Calculated properties

Compound & Symmetry & System & Functional & Remark & Result \\
\hline
LaRuIn & P-62m & (10-10) surface, 6.4 Å film & r²SCAN & - & density of states within about 0.2 eV of the Fermi energy 0.418 states/eV per atom \\
IrV$_{8}$ & I4/mmm, no. 139 & - & SevenNet-l3i5 (machine-learned potential) & - & Hill-averaged shear modulus G$_{H}$ 48.08 GPa; isotropic Young's modulus in the Voigt–Reuss–Hill (VRH) scheme 132.8 GPa; elastic stiffness coefficient c$_{11}$ 232.2 GPa; elastic stiffness coefficient c$_{12}$ 161.0 GPa; elastic stiffness coefficient c$_{13}$ 163.2 GPa; elastic stiffness coefficient c$_{33}$ 239.7 GPa \\
HfZrMoZn & F-43m & (110) surface, 7.0 Å film & r2SCAN+SOC & - & density of states within about 0.2 eV of the Fermi energy 1.036 states/eV per atom \\
InSr$_{5}$Ge$_{2}$ & Fmmm, no. 69 & - & HSEsol & - & density of states within about 0.4 eV of the Fermi energy 0.599 states/eV per atom \\
S$_{2}$Se$_{2}$VW & No. 6 & - & PBEsol & - & density of states within about 0.4 eV of the Fermi energy 0.297 states/eV per atom; spin polarization near E$_{F}$ -20.42 %; largest atomic spin magnetic moment 0.915 Bohr magnetons \\
H$_{2}$MnOCl$_{2}$ & Pnma, no. 62 & N dopant on an O site ($\mathrm{N_{O}}$), substitution level 1/8 & CAM-B3LYP & - & calculated maximum gap around the Fermi energy 5.543 eV; calculated highest occupied to lowest unoccupied eigenvalue gap 5.543 eV; net magnetic moment of the simulation cell (spin only) 39 Bohr magnetons; largest atomic spin magnetic moment 4.402 Bohr magnetons \\
RuSr$_{3}$NaO$_{6}$ & R$\bar{3}$c, no. 167 & - & HSE06 & not the ground state & calculated maximum gap around the Fermi energy 2.467 eV; calculated highest occupied to lowest unoccupied eigenvalue gap 2.467 eV; largest atomic spin magnetic moment 1.866 Bohr magnetons \\
BiK$_{3}$O$_{4}$ & P$\bar{1}$, no. 2 & (100)-oriented surface, film 12.1 angstroms in thickness & PBEsol & - & calculated electronic band gap 1.3 eV \\
Sn$_{2}$Ge$_{3}$SeTe$_{4}$ & R3m, no. 160 & (11$\bar{2}$0)-oriented surface, film 4.3 angstroms in thickness & PBEsol & - & electron affinity (EA) 3.9 eV \\
Ga$_{3}$N$_{2}$P & C2, no. 5 & (100)-oriented surface, film 15.2 angstroms in thickness & OFR2 & doubtful: it includes the strain energy of another functional's geometry & γ$_{surf}$ 1.0 J m⁻² \\
PdTe$_{2}$ & P$\bar{3}$m1, no. 164 & Au dopant on a Pd site ($\mathrm{Au_{Pd}}$), substitution level 1/9 & r2SCAN+SOC & - & substitutional energy 0.9 eV \\
Zn$_{4}$Cu$_{3}$La$_{2}$Mg & P$\bar{4}$m2, no. 115 & neutral vacancy on the Cu sublattice ($\mathrm{V_{Cu}}$) (8-fold site), 30-atom simulation cell, with respect to the elemental phases & HSE06 & doubtful: it includes the strain energy of another functional's geometry & defect formation enthalpy ΔH$_{f}$ 0.9 eV \\
Al$_{4}$NiPt$_{2}$ & R$\bar{3}$m, no. 166 & (10$\bar{1}$0)-oriented surface, film 4.8 angstroms in thickness & HISS & - & calculated electronic band gap 0.0 eV \\
Ga$_{2}$SSe$_{2}$ & Cm, no. 8 & - & r²SCAN & - & B$_{0}$ 34 GPa \\
SrRh2Zn2 & I4/mmm & - & MACE-MPA-0 (machine-learned potential) & - & average volume per atom 20 A^3/atom \\
Ca2SeTe & P4/mmm & As substituting for Se, 10% As & MS-PBEl & - & net magnetic moment of the simulation cell (spin only) 1 Bohr magnetons \\
Ni$_{2}$LiNa$_{3}$K$_{2}$O$_{4}$ & C222, no. 21 & - & HSE06 & - & E$_{f}$ -1.2 eV atom⁻¹ \\
AlGa$_{4}$Pd & I4/mcm, no. 140 & - & r²SCAN & - & density of states within about 0.4 eV of the Fermi energy 0.213 states/eV per atom \\
CoCaNaH$_{6}$ & F$\bar{4}$3m, no. 216 & - & SCAN0 & - & calculated maximum gap around the Fermi energy 5.806 eV; calculated highest occupied to lowest unoccupied eigenvalue gap 5.806 eV \\
Sn$_{2}$MgO$_{5}$ & Cmc2$_{1}$, no. 36 & - & PBEsol & - & Hill-averaged shear modulus G$_{H}$ 60.75 GPa; isotropic Young's modulus in the Voigt–Reuss–Hill (VRH) scheme 159.4 GPa; Poisson's ratio (Voigt–Reuss–Hill average) 0.312 \\
CaI$_{2}$ & R$\bar{3}$m, no. 166 & - & rVV10 & - & calculated lowest direct band-gap energy E$_{dir}$ 3.869 eV \\
Nb6MnAl & Pm-3 & Cr substituting for Mn, 1 in 4 & r2SCAN+rVV10 & - & substitutional energy 0.3 eV \\
CuBa$_{2}$P$_{2}$O$_{8}$ & C2/m, no. 12 & (001)-oriented surface, film 19.8 angstroms in thickness & SevenNet-0 (machine-learned potential) & not the ground state & γ$_{surf}$ 0.3 J m⁻² \\
Zr4PtSi & P4/mcc & - & r2SCAN+SOC & - & density of states within about 0.4 eV of the Fermi energy 0.900 states/eV per atom \\
Cu$_{2}$CaO$_{3}$ & Pmmn, no. 59 & Au dopant on a Cu site ($\mathrm{Au_{Cu}}$), substitution level 1/16 & LDA & doubtful: it includes the strain energy of another functional's geometry & substitutional energy 1.5 eV \\
W$_{5}$V$_{3}$ & P4/mmm, no. 123 & - & r²SCAN & - & E$_{f}$ -0.1 eV atom⁻¹ \\
Ag5Al & Cmmm & - & HSE06 & doubtful: it includes the strain energy of another functional's geometry & E$_{f}$ 0.0 eV atom⁻¹ \\
Cu$_{3}$Ni$_{2}$Mg & P6/mmm, no. 191 & Zn dopant on a Mg site ($\mathrm{Zn_{Mg}}$), substitution level 1/6 & r²SCAN & - & length of lattice vector a 4.733 Å; unit-cell parameter c 4.013 Å; mean distance between the dopant and its 6 nearest neighbours 2.535 Å; relative change in volume per atom -0.307 % \\
GaAuTi$_{4}$C$_{2}$ & P$\bar{6}$m2, no. 187 & - & PBEsol & - & elastic stiffness coefficient c$_{33}$ 306.6 GPa; elastic stiffness coefficient c$_{44}$ 78.55 GPa; Poisson's ratio (Voigt–Reuss–Hill average) 0.270; longitudinal sound velocity v$_{l}$ (polycrystalline) 6.134 km s⁻¹; transverse acoustic velocity v$_{T}$ in polycrystalline form 3.445 km s⁻¹; Debye temperature (elastic) 480.4 K \\
FeTa$_{2}$B$_{2}$ & P4/mbm, no. 127 & C dopant on a B site ($\mathrm{C_{B}}$), substitution level 1/12 & PBEsol+DMFT & - & maximum dynamically screened moment of a d shell in the paramagnetic state 1.714 Bohr magnetons; largest unscreened (instantaneous) d-shell local moment 2.199 Bohr magnetons \\
Cu$_{2}$Ag$_{7}$ & C2/m, no. 12 & neutral interstitial Ag ($\mathrm{Ag_{i}}$), calculated in a cell of 36 atoms & optB88-vdW & - & density of states within about 0.4 eV of the Fermi energy 0.245 states/eV per atom \\
GaMo$_{2}$C & R3m, no. 160 & (11$\bar{2}$0)-oriented surface, film 9.0 angstroms in thickness & HSE12 & doubtful: it includes the strain energy of another functional's geometry & γ$_{surf}$ 2.5 J m⁻² \\